First-principles data

* Ca3MgMo4O16 [C2]: DFT (r2SCAN) volume 12.3 Å³/atom
* Mg3La3Pt2Pd [P-62m], (0001)-plane biaxial strain: +0.5%: SCAN theoretical band gap 0.00 eV
* Ce2PtRh5B2 [I4/mmm]: DFT (PBEsol) volume 14.9 Å³/atom
* LaTa2Si2C [P4/mmm]: vdW-DF2 density of states within about 0.2 eV of the Fermi level 0.606 states/eV per atom